Computed values

Calculations on the gas-phase dissociative ionization e⁻ + InMe2(NiPr2) → InMe2 + NiPr2⁺ (rearranged) + 2 e⁻ with ωB97M-V//ωB97X-D3(BJ) (remark: not checked against measurements) yield a thermodynamic threshold (T = 0 K) of 7.78 eV.

With PBE0-D3(BJ)//ωB97X-D3(BJ), we obtain for the gas-phase dissociative electron attachment e⁻ + SnMe3Cl → SnMe3 + Cl⁻ (remark: not checked against measurements) a thermodynamic threshold (T = 0 K) of 0.71 eV.

With ωB97M-V//ωB97X-D3(BJ), we obtain for the gas-phase dissociative electron attachment e⁻ + nPrNH2 → NH2CH2CH2⁻ + CH3 (parent molecule: propylamine) (remark: not checked against measurements) a thermodynamic threshold (T = 0 K) of 3.55 eV.

Calculations on dissociative electron ionisation of an isolated SnO2 molecule giving neutral SnO, O⁺ and 2 outgoing electrons with ωB97M-V//ωB97X-D3(BJ) (remark: not checked against measurements) yield a thermodynamic threshold (T = 0 K) of 16.07 eV.